| Crystal | Space group | Case | Theory | Remark | Result |
|---|---|---|---|---|---|
| HgAcO₆I | No. 149 | neutral Iᵢ, 27-site supercell, all Δμ = 0 relative to the elemental phases | GGA-PBEsol | - | defect formation energy 2.79 eV |
| K₂CsBr₃ | No. 164 | Cl(Br) (next to 6 K), 1 in every 12 substituted | HISS | - | computed widest gap near the Fermi level 6.003 eV; computed gap between filled and empty levels 6.003 eV |
| PtNb₄ | No. 69 | - | mBEEF | - | density of states within about 0.2 eV of the Fermi level 1.034 states/eV per atom |
| BaLiP (11-20) | No. 194 | 6.7 Å thick film | r²SCAN | - | ionization potential 3.06 eV |
| NiAuIn2 | - | (11-20) film, about 8 Å thick | HSE | - | computed band gap 0.00 eV |
| SrP | No. 189 | Te(P) (site 1 of 2), 1 in every 18 substituted | HSE | doubtful: a missing or small moment may come from starting with too little spin, or none | computed widest gap near the Fermi level 0.697 eV; computed gap between filled and empty levels 0.000 eV |
| Ru₂Co₃Rh₃ | No. 10 | - | BEEF-vdW | - | density of states within about 0.4 eV of the Fermi level 1.521 states/eV per atom; spin polarisation near the Fermi level -7.24 %; largest spin moment on one atom 1.387 μB |
| Pd₃IrSc₄ | No. 123 | neutral Ir(Sc) (next to 4 Ir, 4 Pd and 6 Sc), 32-site supercell, all Δμ = 0 relative to the elemental phases | GGA-PBEsol | doubtful | defect formation energy 2.24 eV |
| Al₄Au₃MgSr₂ | No. 21 | Si(Al) (site 1 of 3), 1 in every 12 substituted | r²SCAN | - | density of states within about 0.4 eV of the Fermi level 0.441 states/eV per atom |
| BaPd4Ge4 | I4/m | (001) surface, 7.2 Å film | HSE | - | work function 4.09 eV |
| Co₂ZrP₂ (11-20) | No. 164 | 5.4 Å thick film | HSE | doubtful: it includes the strain energy of another functional's geometry | surface energy 1.99 J/m² |
| In2Ga2AlAs5 | I-4m2 | (100) surface, 6.2 Å film | r²SCAN | - | electron affinity 4.71 eV |
| Ba4BiI5 | Immm | neutral I vacancy (4-fold site), 30-atom cell | r2SCAN+D3(BJ)-ATM | - | computed widest gap near the Fermi level 1.067 eV; computed gap between filled and empty levels 0.264 eV |
| Rb₂SiS₃ | No. 12 | Se(S) (site 1 of 3), with 4.17% selenium | DD-RSH-CAM | - | computed widest gap near the Fermi level 5.237 eV; computed gap between filled and empty levels 5.237 eV |
| Ta4BiS7 | R-3m | far pair | r²SCAN | - | density of states within about 0.4 eV of the Fermi level 0.481 states/eV per atom |
| Y₂SbTe | No. 123 | - | HSE | - | density of states within about 0.2 eV of the Fermi level 0.321 states/eV per atom; mean Fermi velocity 8.289 10⁵ m/s |